DFT-r2SCAN gives Co4Nb3TaP4 (space group Pm, No. 6) (at 6 GPa) a density of states within about 0.4 eV of the Fermi energy of 0.658 states/eV per atom.
MACE-MPA-0 (machine-learned potential) predicts that In4AsSb3 (space group Pc) has a longitudinal sound speed in the polycrystalline material of 3.488 km s⁻¹, a polycrystalline transverse sound velocity of 1.800 km s⁻¹ and an elastic Debye temperature θD of 184.4 K.
DFT-HSE06 predicts that MoTlF6 (space group R-3) has a magnetization M of 0.12 μ_B/atom.
DFT-r2SCAN predicts that In8AsPS4 (space group Amm2) has a formation energy from the elements of -0.31 eV per atom.
PET-OMAD-S (machine-learned potential) predicts that hexagonal SnTi3 (+1% biaxial strain in the (0001) plane) has an E_strained − E_unstrained of 2.253 meV/atom and a mean biaxial stress (tension positive) of 2.283 GPa.
DFT-PBEsol gives VTiCr2N4 (space group Cm, No. 8) a volume of 8.6 Å3/atom.
DFT-r2SCAN predicts that Mg4BeS5 (space group R3m, No. 160) has a volume of 20.9 Å3/atom.
MACE-MPA-0 (machine-learned potential) predicts that GaNi2BiO6 (space group R3, No. 146) has a bulk modulus of 175 GPa.
HISS gives AlNi4Ca4 (space group C2/m, No. 12) (+1.5% biaxial strain in the (010) plane, other dimensions held) a density of states within about 0.2 eV of the Fermi energy of 0.367 states/eV per atom, an E_strained − E_unstrained of 3.258 meV/atom and a mean biaxial stress (tension positive) of 1.646 GPa.
DFT-HSE06 gives Sm2CN2O2 (space group P-3m1, No. 164) a volume of 14.9 Å3/atom.
MS-PBEl predicts that Cd5Hg2Se7 (space group R3m) (remark: doubtful: it includes the strain energy of another functional's geometry) has a formation energy from the elements of -0.47 eV per atom.
DFT-PBEsol gives Sc4PbBaO8 (space group Pm, No. 6) a directionally averaged hole effective mass (harmonic mean) of 1.973 m₀.